Computed values

* HfTiSe2Te2 (Pm), Sb substituting for Te (Sb_Te) (next to 1 Hf and 2 Ti), on 1 of 8 sublattice sites: DFT-r2SCAN density of states within about 0.4 eV of the Fermi level 0.289 states/eV per atom
* TiSeTe (P-3m1), ε_biaxial = +1%, strain plane (0001) in the ordered-cell basis: PBE+D3(BJ) density of states within about 0.4 eV of the Fermi level 0.622 states/eV per atom
* HfZr2Ti2N5 (R3m), S substituting for N (next to 3 Hf and 3 Ti), 20% S: WC density of states within about 0.4 eV of the Fermi level 0.442 states/eV per atom
* TiWAl4 (Amm2): DFT-PBE density of states within about 0.4 eV of the Fermi level 0.578 states/eV per atom
* GeSb2Te4 (GST124) (R-3m), neutral vacancy on the Ge sublattice (V_Ge), 28-atom supercell: DFT-PBE density of states within about 0.4 eV of the Fermi level 0.456 states/eV per atom
* SrCu2Sb2 (P4/nmm): DFT-PBEsol density of states within about 0.4 eV of the Fermi level 0.271 states/eV per atom
* Nb2VC3 (Immm): DFT-PBEsol density of states within about 0.4 eV of the Fermi level 0.464 states/eV per atom, Drude plasma energy (mean over directions) 6.264 eV, resistivity times mean free path, ρλ (mean over directions) 7.608 10⁻¹⁶ Ω m², energy of mixing from NbC and VC in the Fm-3m structure 54.65 meV/atom
* CuPt-ordered InAs0.5Sb0.5, Se substituting for Sb (Se_Sb), on 1 of 7 sublattice sites: DFT-PBEsol density of states within about 0.4 eV of the Fermi level 0.146 states/eV per atom
* ZrMoSe2Te2 (P3m1), Sb substituting for Se (Sb_Se) (next to 3 Zr), 12.5% Sb doping: DFT (LDA) density of states within about 0.4 eV of the Fermi level 0.476 states/eV per atom
* L11 NiCu (R-3m), neutral Ni-on-Cu antisite, 32-atom cell: DFT-r2SCAN (remark: doubtful) density of states within about 0.4 eV of the Fermi level 0.816 states/eV per atom
* LiTiO2 (I4_1/amd), neutral vacancy on the Li sublattice (V_Li), 32-atom supercell: DFT-PBE density of states within about 0.4 eV of the Fermi level 0.358 states/eV per atom
* rock-salt ZrN (Fm-3m), neutral N vacancy, 32-atom cell: rev-vdW-DF2 density of states within about 0.4 eV of the Fermi level 0.344 states/eV per atom
* CsKNa2 (P4/mmm): DFT-PBE density of states within about 0.4 eV of the Fermi level 0.682 states/eV per atom, energy of mixing from CsK3 and CsNa3 in the P4/mmm structure -4.804 meV/atom
* TiNbCo4 (F-43m), Ru substituting for Co (Ru_Co), on 1 of 16 sublattice sites: AM05 density of states within about 0.4 eV of the Fermi level 1.529 states/eV per atom, spin polarisation near the Fermi level -9.08 %, largest spin moment on one atom 0.440 μB
* Ba2ZrNbO6 (P4/mmm), neutral Nb self-interstitial (Nb_i), 30-atom supercell: DFT-PBEsol (remark: doubtful) density of states within about 0.4 eV of the Fermi level 0.249 states/eV per atom
* Hf2TiC3 (P-3m1), neutral Ti vacancy, 24-atom cell: DFT-r2SCAN density of states within about 0.4 eV of the Fermi level 0.267 states/eV per atom